formula & symmetry & system & theory & remark & result \\
\hline
a-InGaZnO (In:Ga:Zn = 1:2:1) & - & Ga atom (neighbours O at 1.84, 1.85 and 1.91 Å; H at 1.64 Å; nearest metal Zn at 2.71 Å; 1.64 Å from the defect) at an O vacancy holding one H (charge +1; as H on metal; the missing O was bonded to 2 In and 1 Ga; nearest metals Ga at 1.9 Å, In at 2.3 Å, In at 2.3 Å, Zn at 3.0 Å and In at 3.7 Å) & r²SCAN ΔSCF & not checked against measurements; a learned potential made the glass; without the cell's charged background, about 0.2 eV higher per unit of positive charge & Ga 2p binding energy relative to the average for gallium in the defect-free film 0.20 eV \\
Al2O3 on the Ga-terminated GaAs(001) surface & - & Ga atom (bonded to 1 O at 2.08 Å and 2 As at 2.62 to 2.66 Å; 0.0 Å from the defect's centre; 0.1 Å into the GaAs from the interface) at a Ga dangling bond (backed by two As and one O) (charge -1; 0.1 Å into the GaAs from the interface) in a stack & HSE06 ΔSCF & atoms' shifts narrowly missed their lab check; one small model of the interface & Ga 2p XPS chemical shift relative to the average binding energy inside defect-free GaAs -1.08 eV \\
a-InGaZnO (In:Ga:Zn = 2:3:1) & - & Ga atom (with a share of the trapped electrons; neighbours O at 1.89, 1.91 and 1.96 Å; nearest metal Ga at 2.49 Å; 2.65 Å from the defect) at interstitial H (charge -1; as a hydroxyl; nearest metals In at 2.3 Å, Ga at 2.5 Å, Ga at 2.6 Å, Ga at 2.7 Å and Zn at 3.0 Å) & LAK ΔSCF on r²SCAN geometries & not checked against measurements; a learned potential made the glass; metals trap two of the electrons, and in HSE06 such forms are almost never as stable as charge +1; includes a lasting rearrangement of the glass; without the cell's charged background, about 0.2 eV higher per unit of positive charge & Ga 2p binding energy relative to the average for gallium in the defect-free film -0.41 eV \\
zinc-blende GaSb & F-43m, no. 216 & vacancy on the gallium sublattice (V_Ga), charge -3, atom: Ga with 4 Sb at 2.63 to 2.68 Å, 4.2 Å from the defect & HSE06 ΔSCF on r²SCAN geometries & such values missed their lab check, which had only other elements; one k-point can split like atoms by about 0.3 eV & Ga 2p core-level binding energy shift from the defect-free crystal -0.69 eV \\